First-principles data

rev-vdW-DF2+SOC gives Mn1 O4 (P2/m, #10) (ferromagnetic order) a magnetic moment of 0.20 μB per atom.